First-principles data

formula; method; binding energy [eV]; log10 of the threshold drift in mV; log10 of the gate leakage in A/cm²; log10 of the telegraph noise in µV
three-coordinate F adjacent to Y in the HfO2 layer of a HfO2 (2 nm)/SiO2 (1.15 nm) gate stack with an interface dipole of +0.2 V; VASP (PBEsol, Makov-Payne); 0.518; -0.855; -2.61; 1.84